Calculated properties

crystal	symmetry	system	theory	E_vac − E_CBM [eV]
gallium phosphide GaP	-	(110) thin film, ~10 Å thick	r²SCAN+SOC	4.36
ordered Sn0.25Si0.25Ge0.5	R3m, #160	(11-20) facet, hydrogen-terminated film, 4.1 Å thick	PBE+D3(BJ)	2.88
ordered Ge0.5Si0.5O2	P21, #4	(001) facet, slab thickness = 7.1 Å	optB88-vdW	5.56
ordered Sr0.5Ca0.5Br2	R-3m, #166	(11-20) facet, slab thickness = 10.4 Å	LDA	1.76